DFT results

DD-PBE0 on HSE06 geometries run on wurtzite GaN (space group P63mc), interstitial Co, charge +2, spin 3/2, about C3v symmetry, nucleus: Co with 3 N at 2.04 Å and 6 Ga at 2.32 to 2.58 Å, part of the defect and with the most spin (remark: transition-metal guests' couplings missed their lab check; the orbital term is left out, and may be large) finished: ⁵⁹Co isotropic hyperfine parameter a = -127 MHz, anisotropic ⁵⁹Co hyperfine parameter b (A∥ = a + 2b) = 17.1 MHz
r2SCAN on HSE06 geometries run on 4H-SiC, Co-on-Si substitution, 4H polytype, charge -2, spin 3/2, on the hexagonal site of Si, about C3v symmetry, nucleus: Co with 4 C at 2.02 to 2.03 Å, part of the defect and with the most spin (remark: transition-metal guests' couplings missed their lab check; the orbital term is left out, and may be large; in a test radical the isotropic part was over 25% off the all-electron value) finished: ⁵⁹Co isotropic hyperfine parameter a = -60.4 MHz, anisotropic ⁵⁹Co hyperfine parameter b (A∥ = a + 2b) = -1.72 MHz
DD-PBE0 on HSE06 geometries run on monoclinic HfO2 (space group P21/c), interstitial Co, charge +2, spin 1/2, about Ci symmetry, nucleus: Co with 4 O at 1.87 to 1.89 Å and 2 Hf at 2.53 Å, part of the defect and with the most spin (remark: transition-metal guests' couplings missed their lab check; the orbital term is left out, and may be large) finished: ⁵⁹Co isotropic hyperfine parameter a = 210 MHz, anisotropic ⁵⁹Co hyperfine parameter b (A∥ = a + 2b) = 165 MHz
PBEsol on HSE06 geometries run on Si-I, defect pair of an interstitial Co atom and a substitutional Ge dopant, charge +1, spin 1, about C2v symmetry, nucleus: Co with 9 Si at 2.42 to 2.75 Å and 1 Ge at 2.77 Å, part of the defect and with the most spin (remark: transition-metal guests' couplings missed their lab check; the orbital term is left out, and may be large) finished: ⁵⁹Co isotropic hyperfine parameter a = -89.3 MHz, anisotropic ⁵⁹Co hyperfine parameter b (A∥ = a + 2b) = 1.39 MHz
r2SCAN on HSE06 geometries run on beta-Ga2O3 (space group C2/m), Co on Ga's site, charge +1, spin 1/2, on the Ga site with 6 O at a mean 2.00 Å, about Cs symmetry, nucleus: Co with 6 O at 1.84 to 1.95 Å, part of the defect and with the most spin (remark: transition-metal guests' couplings missed their lab check; the orbital term is left out, and may be large; in a test radical the isotropic part was over 25% off the all-electron value) finished: ⁵⁹Co isotropic hyperfine parameter a = -97.6 MHz, anisotropic ⁵⁹Co hyperfine parameter b (A∥ = a + 2b) = -99.8 MHz
DD-PBE0 on HSE06 geometries run on InGaZnO4 (space group P2/m), Co on Ga's site, Ga and Zn ordered in rows, charge +1, spin 3/2, about Cs symmetry, nucleus: Co with 5 O at 1.84 to 1.96 Å, part of the defect and with the most spin (remark: transition-metal guests' couplings missed their lab check; the ground state is unsure; the orbital term is left out, and may be large) finished: ⁵⁹Co isotropic hyperfine parameter a = -141 MHz, anisotropic ⁵⁹Co hyperfine parameter b (A∥ = a + 2b) = 77.5 MHz
HSE06 run on wurtzite ZnO, Co-on-Zn substitution, charge 0, spin 3/2, about C3v symmetry, nucleus: Co with 4 O at 1.97 to 1.99 Å, part of the defect and with the most spin (remark: transition-metal guests' couplings missed their lab check; the orbital term is left out, and may be large) finished: ⁵⁹Co isotropic hyperfine parameter a = -146 MHz, anisotropic ⁵⁹Co hyperfine parameter b (A∥ = a + 2b) = -3.30 MHz